Computed values

Formula, System, Theory, Remark, Result
gaseous Ru(O2CH)2⁺, "quartet, cation of: bis(formato)ruthenium", PBE0-D3(BJ)//ωB97X-D3(BJ), -, change in electronic energy from quartet to doublet 0.29 eV
quartz-type GeO₂, "B_Ge, charge +1, spin 1, about C1 symmetry, nucleus: B with 4 O at 1.38 to 1.56 Å, part of the defect, 1.56 Å from the atom with the most spin", HSE06 hybrid DFT, "a lower, rearranged state exists", ¹¹B quadrupolar coupling constant CQ -1.36 MHz; asymmetry of the EFG tensor 0.79; spin-up minus spin-down electron count in the atom's Voronoi cell -0.035 electrons; spin-up minus spin-down s occupation in the atom's PAW sphere -0.009 electrons; p contribution to the site's PAW-sphere spin magnetisation -0.029 electrons
amorphous Al₂O₃ surface bearing 7.2 OH groups per nm², "reaction C6H6N* + H2 → aniline + H* at a full inhibitor layer of aniline (bound by aniline + OH* → C6H6N* + H2O; 4.5 per nm²), 1.11 nm² cell, gas at 10 Pa", transition-state theory on r²SCAN+rVV10, this method missed its lab check on layers' densities and losses; one patch of a glass that a learned potential made; the loss may only thin the layer; the slab has a lower form, "log10 of the site-normalized net reaction rate in s⁻¹ at 150 °C, with competing channels neglected -17.8; log10 of the site-normalized net reaction rate in s⁻¹ at 250 °C, with competing channels neglected -13.8; log10 of the site-normalized net reaction rate in s⁻¹ at 350 °C, with competing channels neglected -11.2; log10 of the site-normalized net reaction rate in s⁻¹ at 450 °C, with competing channels neglected -9.2"
TS1 for H₂SO₄-assisted Si–N hydrolysis of SiF₃-N(SiH₃)₂ (Si3N4 cluster model) in water, "3 further explicit waters, etchant at 1 mol/L, its parts already together, associative path; at this point: Si-O forms and H transfer", B3LYP-D4/C-PCM, -, d(Si–N) for the bond to the leaving group 1.688 angstrom; imaginary frequency magnitude 96 1/cm; length of the partially formed Si-O bond 2.324 angstrom; angle between the incoming and leaving groups at the reaction center 84 degrees